Calculated properties

[PBE0-D3(BJ)//ωB97X-D3(BJ)] gas-phase dissociative electron attachment e⁻ + ZrCp2Me → ZrCpMe + Cp⁻ (remark: not checked against measurements): E_th (thermochemical, 0 K) = 2.86 eV